DFT results

Task: estimate the DFT-HSE06 result for the Ge_B defect in SrB2PtO6 (space group No. 148) (site fraction 1/8) (remark: doubtful: it includes the strain energy of another functional's geometry).
Answer: ΔE_sub 3.95 eV

Q: What does HISS give for the (100) face of GaAlAsSb (space group No. 25) (18.8 Å thin film)?
A: The calculated Eg^dir is 1.539 eV.

Q: What does DFT-PBEsol give for RbMgCrF6 (space group No. 149)?
A: The formation energy per atom is -3.01 eV/atom.

Q: What does DFT (LDA) give for the Zn_Ga defect in H3GaNF3 (space group No. 5) (site fraction 1/6) (remark: doubtful: it includes the strain energy of another functional's geometry)?
A: The ΔE_sub is 3.52 eV.

Q: What does PET-OMat-S (machine-learned potential) give for BaMg2Ag2Ga2 (space group No. 166)?
A: The elastic modulus C44 is 21.82 GPa, the νH is 0.308, the longitudinal acoustic velocity (polycrystalline average) is 3.555 km/s, the polycrystalline shear wave velocity is 1.872 km/s and the Debye temperature from elastic constants is 216.7 K.

Task: estimate the DFT-PBEsol result for the Mo_Ti defect in Ti2WNi (space group No. 225) (site fraction 1/16).
Answer: electronic density of states near the Fermi level (within about 0.4 eV) 0.690 states/eV per atom

Q: What does r2SCAN+D3(BJ) give for a two-dimensional (2D) nanosheet of RhPCl2 (space group No. 156) (3L)?
A: The cleaving energy is 0.35 J m-2.

Q: What does DFT-PBEsol give for a film with its surfaces parallel to the (100) planes of Ti2Nb3Ru5 (film thickness ~13 Å, {211}-oriented with respect to the parent cubic axes, Al in place of the outermost Ru)?
A: The electronic density of states near the Fermi level (within about 0.2 eV) is 0.622 states/eV per atom.